Crystal	Space group	Case	Functional	Remark	Result
monoclinic ZrO$_2$	-	Fe at an interstitial site (Fe$_\text{i}$), charge state +3, 3 unpaired electrons, free-carrier scattering neglected, defect concentration 1 × 10²⁰ cm⁻³, directionally averaged	r2SCAN + T-matrix and Boltzmann transport	this method missed its lab check on dopants that give free carriers; the defect's scattering is probably a little low; leaves out scattering by the defect's spin or reorientation; the host's anharmonic force constants fit less well than usual	lattice thermal conductivity at 300 K (free paths limited by boundaries to 20 nm) 4.42 W/(m K); lattice thermal conductivity at 300 K (free paths limited by boundaries to 100 nm) 6.21 W/(m K); lattice thermal conductivity at 300 K (free paths limited by boundaries to 1000 nm) 8.04 W/(m K)
gaseous GaH2(NiPr2)	-	name: (diisopropylamido)dihydridogallium	binary-encounter-Bethe (BEB) theory on G0W0 levels//ωB97X-D3(BJ)	not checked against measurements	total electron-impact ionization cross section at 10 eV 0.297 Å²; total electron-impact ionization cross section at 12 eV 0.898 Å²; total electron-impact ionization cross section at 15 eV 3.26 Å²; total electron-impact ionization cross section at 20 eV 8.72 Å²; total electron-impact ionization cross section at 30 eV 16.5 Å²; total electron-impact ionization cross section at 50 eV 22.7 Å²
amorphous indium gallium oxide with an atomic In:Ga ratio of 2:1	-	O atom (bonded to 3 In and 1 Ga; 3.96 Å from the defect) at interstitial H (charge +1; as a hydroxyl; nearest metals Ga at 2.4 Å, In at 2.6 Å, Ga at 2.8 Å, Ga at 2.9 Å and In at 3.0 Å)	LAK on r2SCAN geometries	such values missed their lab check; a learned potential made the glass; the sign means little, as η is near 1	quadrupole coupling C_Q of ¹⁷O -1.87 MHz
(101)-oriented alpha-cristobalite SiO$_2$ with 4.9 Q3 Si-OH surface sites per nm²	-	band of the O-H stretch of OH bonded to Hf and Zn (one mode per cell) at the reacting site after the step Hf-O-H* + ZnEt2 → Hf-O-ZnEt* + C2H6 (earlier: HfCl4 binds at O-H and loses Cl as HCl, then H2O replaces the grafted group's Cl with OH, releasing HCl (three times)), slab model with a cell area of 1.6 nm²	r2SCAN+rVV10	such values missed their lab check in r2SCAN+rVV10; the product may have lower forms	harmonic wavenumber 3851 cm-1; anharmonic wavenumber (Morse estimate) 3664 cm-1; harmonic wavenumber with D in place of H 2805 cm-1
near-interfacial N-DB (backed by 2 Si, F added) in the Si$_3$N$_4$/Si(001) stack	-	4.4 angstroms inside the Si$_3$N$_4$ (amorphous) from interface 1	r2SCAN meta-GGA	one site in one model; the site was built around H, so may be tight; a lower structure may be missing; not checked against measurements	passivation reaction energy (negative if exothermic) exchanging atoms with F2 molecules (Fermi level at mid-gap of Si) -0.80 eV; passivation reaction energy (negative if exothermic) from HF, releasing 1/2 H2 (Fermi level at mid-gap of Si) 2.01 eV
zircon (ZrSiO$_4$)	-	F-vacancy pair (F$_\text{O}$–Vac$_\text{O}$), lowest-energy structure taken separately for each charge	HSE06 hybrid DFT	its two charges lie on unlike sites or axes; not checked against measurements	transition level above valence band (+1/-1) 5.46 eV; pressure coefficient of the transition level's height above the valence band (+1/-1) 9 meV/GPa; pressure coefficient of the transition level's depth below the conduction band (+1/-1) 19 meV/GPa
diamond-cubic Ge	Fd-3m	S on Ge's site next to a vacancy of Ge, at the measured lattice, charge +1, spin 1/2, about Cs symmetry, nucleus: Ge with 4 Ge at 2.44 to 2.48 Å, 2.48 Å from the atom with the most spin, mean of 2 alike	DD-PBE0 on HSE06 geometries	probably depends on the cell's size; sensitive to the k-mesh	net spin on the atom (in its Voronoi cell) 0.042 electrons
gas-phase insertion pathway from Sn(CH$_3$)$_4$ + SiF$_2$ to Sn(SiF$_2$CH$_3$)(CH$_3$)$_3$	-	-	r2SCAN-D4//ωB97X-D3(BJ)	the same calculation in ωB97M-V missed its lab check on activation energies	activation enthalpy at 298 K (from separated reactants, singlet path) 48.5 kJ/mol
O$_3$(a) → O$_2$(a) + O(a) on Ru(10$\bar{1}$5) precovered with 2.2 trimethylenemethane/nm²	-	1.35 nm² cell, tmm: trimethylenemethane	rev-vdW-DF2	this method missed its lab check on clean surfaces' barriers; an adsorbed state may be short-lived; it may split as it lands; the layer has a lower arrangement that the search missed; the layer rearranges into a higher form than its reference, and a lower one may exist; the search may have missed a lower arrangement of the layer; the barrier may be far too high, as the top wasn't joined to the reactant; no saddle, as the path falls straight to the products; further bonds break past the saddle	energy of the proposed path's top above the adsorbed reactant 0.62 eV
ZrHfO$_4$	Pc, no. 7	F-W pair (F$_\text{O}$–W$_\text{Hf}$), polar orthorhombic phase, Hf and Zr in alternate (001) planes, charge 0, spin 3/2, on the O site with 2 Hf and 1 Zr at a mean 2.11 Å, about C1 symmetry, nucleus: Zr with 7 O at 2.04 to 2.25 Å, 3.35 Å from the atom with the most spin	r2SCAN on HSE06 geometries	hardly checked against measurements for such a metal; the isotropic part is numerically unsure by about 3 MHz; the isotropic part lacks core polarization; in a test radical the isotropic part was over 25% off the all-electron value	isotropic ⁹¹Zr hyperfine coupling a -5.66 MHz
surface reaction MoO$_2$F$_2$_ads → MoO$_2$F_ads + F_ads on Mo(110) with 14.3 × 10¹⁴ cm⁻² of preadsorbed Zn	-	periodic surface cell of 1.12 square nanometres	optB88-vdW//rev-vdW-DF2	the same calculation in rev-vdW-DF2 missed its lab check on clean surfaces' barriers	activation barrier from the adsorbed reactant 0.55 eV; energy of the transition state relative to the gas-phase reactant -0.69 eV; energy of the transition state less that on the clean surface, both relative to the gas 2.97 eV
α-Al2O3	R-3c	interstitial Ag, in its lowest form at each charge	DD-r2SCAN	the same atoms are lower as another defect; not checked against measurements	transition level above valence band (+2/+1) 2.88 eV; pressure coefficient of the transition level's height above the valence band (+2/+1) -3 meV/GPa; pressure coefficient of the transition level's depth below the conduction band (+2/+1) 53 meV/GPa
orthorhombic IrSi	Pnma, no. 62	isolated [010] wire in vacuum, 1.33 nm in diameter,, 32 atoms per unit cell, composition Ir$_{16}$Si$_{16}$	r2SCAN meta-GGA	this method missed its lab check on elements' work functions	work function 4.67 eV
O-deficient, Sr-doped monoclinic Hf$_{0.5}$Zr$_{0.5}$O$_2$ (P21/c), 6.25% of cation sites holding Sr and 3.12% of O sites empty for charge neutrality	-	in-plane lattice fixed to the polar phase's (111) plane at +2% biaxial strain, most stable orientation of this phase, one Hf$_{15}$Zr$_{15}$Sr$_2$O$_{62}$ special quasirandom structure	DFT (PBEsol)	not checked against measurements	energy relative to the polar Pca21 film -3.1 meV per formula unit
the aqueous cleavage of the Sn-O bond of Sn(OH)-OSnOH (a cluster model of SnO) by HF	-	3 further explicit waters, etchant at 1 mol/L, a path on which the metal first binds the new group	ωB97M-V/SMD//B3LYP-D4	this method missed its lab check; rough, as its top isn't a saddle; the metal has fewer neighbors than in many solids, so may react far more easily than its film; the metal may hold too few waters; ωB97M-V's barriers on metals are below measured ones; forms with a further bridge, which can be much lower, were left out	Gibbs energy barrier at 25 °C (largest rise from the reactants or any minimum reached first) 32.4 kJ/mol; log10 of the Eyring rate per bond in s⁻¹ (25 °C, 1 mol/L of etchant) 7.1
protonolysis reaction ReF₆ + (CH₃)₂NNH₂ → Re(CH₃N(CH₃)NH)F₅ + HF in the gas phase	-	-	transition-state theory with Eckart tunneling on PW6B95-D3(BJ)//ωB97X-D3(BJ)	the same calculation in ωB97M-V missed its lab check on rates; overstated, as the saddle lies below the reactants; strong spin-orbit coupling is left out	log10 of the rate constant in cm³ molecule⁻¹ s⁻¹ (100 °C, high-pressure limit) -12.8; log10 of the rate constant in cm³ molecule⁻¹ s⁻¹ (200 °C, high-pressure limit) -13.5; log10 of the rate constant in cm³ molecule⁻¹ s⁻¹ (300 °C, high-pressure limit) -13.9; log10 of the rate constant in cm³ molecule⁻¹ s⁻¹ (400 °C, high-pressure limit) -14.2
Al,Si-codoped t-HfO$_2$ (P42/nmc) with 12.5% Al and 6.25% Si on the cation sublattice and 3.12% of O sites vacant for charge compensation	-	zero stress, one Hf$_{26}$Al$_4$Si$_2$O$_{62}$ special quasirandom structure (SQS)	r2SCAN meta-GGA	the same calculation in r2SCAN+rVV10 missed its lab check; the tetragonal cell is distorted, and is tetragonal only on average	energy relative to the polar Pca21 phase -86.7 meV per formula unit
Mo3Si	Pm-3n	interstitial P, under 1 bar each of PH3 and H2, if no compound forms	r2SCAN meta-GGA	not checked against measurements	log10 of the solubility in P atoms per host atom (100 °C) -71.4; log10 of the solubility in P atoms per host atom (400 °C) -39.0; log10 of the solubility in P atoms per host atom (800 °C) -23.8
GaSe-type In$_2$SeTe homobilayer with Te-terminated inner faces, Se-terminated outer faces and In pairs mid-layer, sliding from the AbbA BccB to the AbbA CaaC stacking	-	stacking written from the bottom layer up, anion sites capitalized	optB86b-vdW	not checked against measurements; sensitive to the choice of valence shells	interlayer binding energy 18.90 meV/Å²; sliding barrier 22.32 meV per unit cell; sliding barrier per area 1.483 meV/Å²; peak interlayer shear stress 312 MPa
amorphous indium gallium oxide with an atomic In:Ga ratio of 1:5	-	O atom (of a hydroxyl; neighbours Ga at 1.97 Å (which has 5 O), Ga at 2.09 Å (5 O), Ga at 2.25 Å (5 O); H at 0.964 Å; 0.96 Å from the defect) at interstitial H (charge -1; as a hydroxyl; nearest metals Ga at 2.6 Å, Ga at 2.6 Å, Ga at 2.8 Å, Ga at 2.8 Å and In at 3.0 Å)	LAK ΔSCF on r2SCAN geometries	a learned potential made the glass; the structure isn't a minimum in HSE06; metals trap two of the electrons, and in HSE06 such forms are almost never as stable as charge +1; includes a lasting rearrangement of the glass; without the cell's charged background, about 0.2 eV higher per unit of positive charge	core-level O 1s binding-energy shift (relative to its element's mean in the defect-free film) 1.66 eV
zinc-blende GaAs	F$\bar{4}$3m, no. 216	Sn at the As position (Sn$_\text{As}$), net charge: +1, number of unpaired electrons: 2	r2SCAN meta-GGA	rough, as its electronic state depends on the k-points	distance from Sn to Ga (the nearest Ga) 2.54 Å; distance from Sn to Ga (the 2nd to 4th nearest Ga) 2.60 Å
amorphous In-Ga-Zn oxide (In:Ga:Zn = 1:4:1)	-	O atom (bonded to 1 In, 2 Ga and 1 Zn; 3.27 Å from the defect) at interstitial H (charge -1; as a hydroxyl; nearest metals Zn at 2.4 Å, Ga at 2.4 Å, Ga at 2.4 Å, Ga at 2.5 Å and Ga at 2.7 Å)	HSE06 on r2SCAN geometries	such values missed their lab check; a learned potential made the glass; metals trap two of the electrons, and in HSE06 such forms are almost never as stable as charge +1; includes a lasting rearrangement of the glass	quadrupole coupling C_Q of ¹⁷O -1.88 MHz
metal–insulator–metal stack of o-Hf$_{0.5}$Zr$_{0.5}$O$_2$ with W(001) as both electrodes	-	Zr atom (bonded to 4 O at 1.99 to 2.34 Å and 1 N at 2.11 Å; bonded to the added N; 2.3 Å into the orthorhombic Hf0.5Zr0.5O2 from the electrode's outer plane that the polarization points away from) at N on O's site (1.8 Å into the orthorhombic Hf0.5Zr0.5O2 from the electrode's outer plane that the polarization points away from) in a stack	PBEsol ΔSCF on r2SCAN geometries	atoms' shifts narrowly missed their lab check; one small model of the interface; without the defect, a final state screened by an electron from the metal, up to 1 eV under the poorly screened one; a final state screened by an electron from the metal, up to 1 eV under the poorly screened one	core-level Zr 3d binding-energy shift (relative to the same atom without the defect) 0.35 eV; initial-state part of the Zr 3d shift (relative to the same atom without the defect) 0.22 eV; final-state (screening) part of the Zr 3d shift (relative to the same atom without the defect) 0.13 eV
cubic Cu	Fm$\bar{3}$m, no. 225	Ir_Cu + H_i defect complex, 108-site supercell, pair separation 1.74 Å, 4 common host neighbors, H coordinated by 5 Cu	r2SCAN meta-GGA	not checked against measurements	binding energy (positive if they attract) 0.140 eV
perovskite CaTiO3 with 2 Na for Ca and 2 Ta for Ti in 8 formula units	-	one quasi-random cell, stress-free, space group P1, pseudocubic axes a ≤ b ≤ c, single domain at 0 K and fixed strain	DFT (PBEsol)	the same calculation in r2SCAN+rVV10 missed its lab check; the perovskite cell's tilts and polarity may come from its cation order; the cell is polar, so this may be a frozen ferroelectric's response; r2SCAN+rVV10 overestimates undoped CaTiO3's permittivity	permittivity between fields of ±1 MV/cm (along a) 128; polarization induced by 1 MV/cm (along a, in the stiffer sense) 10.95 μC/cm²; energy density stored at 1 MV/cm (along a, in the stiffer sense) 4.50 J/cm³; polarization induced by 1 MV/cm (along a, in the softer sense) 11.48 μC/cm²; energy density stored at 1 MV/cm (along a, in the softer sense) 4.52 J/cm³
cubic diamond (C)	-	substitutional Ag impurity (Ag$_\text{C}$), charge -1, spin 1, about C3v symmetry, nucleus: C with 3 C at 1.47 to 1.50 Å and 1 Ag at 1.90 Å, 1.9 Å from the atom with the most spin, mean of 3 alike	r2SCAN on HSE06 geometries	-	net spin on the atom (in its Voronoi cell) 0.353 electrons
gas-phase dissociative ionization e⁻ + MnCp(CO)2(NH3) → Mn(CO)2(NH3)⁺ + Cp + 2 e⁻	-	-	B2GP-PLYP-D3(BJ)//ωB97X-D3(BJ)	not checked against measurements; spin-contaminated	thermochemical threshold energy at 0 K 10.64 eV
sinoite (Si$_2$N$_2$O)	-	Ge at the Si position (Ge$_\text{Si}$), μ$_{tot}$(q = -1) = 1 μB, μ$_{tot}$(q = -2) = 0 μB	r2SCAN meta-GGA	one charge is never the lowest (negative U); it has rearranged away from the named sites; the same atoms are lower as another defect	mass-weighted displacement ΔQ between the charge states (-1/-2) 10.41 amu^½ Å; largest displacement of an atom between the charge states (-1/-2) 1.14 Å
Zr_Ta in ε-TaN(10$\bar{1}$1) (N termination, site depth 0.6 Å)	-	-	r2SCAN+rVV10 on rescaled rev-vdW-DF2 geometries	the same calculation in rev-vdW-DF2 missed its lab check on pure metals	substitution energy (Zr taken from solid Zr, Ta returned to solid Ta) -1.58 eV; segregation energy (from the like site 3.7 Å deep, negative if this site is favored) -0.43 eV
bare InP(110)	-	surface In atom (bonded to 3 P, and to N of the adsorbate; 0.3 Å below the adsorbate-free surface's top heavy atom) beside intact adsorbed SiMe2(NMe2)2, coverage 0.68 per nm²	r2SCAN ΔSCF on r2SCAN+rVV10 geometries	its lab check passed, but had no case like this; its calibration, in a metal, may not carry over	core-level In 3d5/2 binding energy (from the vacuum level of the adsorbate-free surface, calibrated to one measured line) 449.26 eV
NH2 adsorbed on AlN(0001), with OH on three in four of the top Al atoms and H2O on the rest	-	coverage 1.00 per nm², intact	r2SCAN+rVV10	the slab has an unscreened polarization field; the surface is metastable, as it has a lower form	deformation energy of the surface 0.74 eV; deformation energy of the adsorbate 0.05 eV; interaction energy of the deformed adsorbate and surface -1.28 eV; nonlocal dispersion term of the adsorption energy -0.11 eV; zero-point energy change on adsorption 0.14 eV; highest harmonic wavenumber of the adsorbate 3556 cm-1
amorphous SiO$_2$ with one OH group per six Si atoms (Si$_{36}$O$_{75}$H$_6$ model)	-	one NO molecule, lowest-energy interstitial site of one cell, centre 3.14 Å from the nearest pristine host atom, shortest contact with the host N···H 2.10 Å	r2SCAN on r2SCAN+rVV10 geometries	not checked against measurements; the glass is a bond-switching model; the search can miss sites where the gas takes an electron or reacts	solution energy (from the free gas, negative if bound) -0.17 eV